Computed values

We ran PET-MAD, on structures that it relaxed and DFT didn't on cubic Co<sub>2</sub>MnGe(110) surface (Fm-3m, No. 225) (remark: on (110), next to Co, Ge and Mn) and found that its machine-learned force field (MLFF) energy of side-by-side N<sub>2</sub> dissociation products at MLFF-optimized geometries is -1.23 eV.